Simulation summary

With r²SCAN+rVV10, we obtain for Ga4SbAs3 (P-43m) a volume of 23.9 Å3/atom.
Calculations on CdIn10SnTe12Se6 (P1) with r²SCAN+rVV10 yield a volume of 33.2 Å3/atom.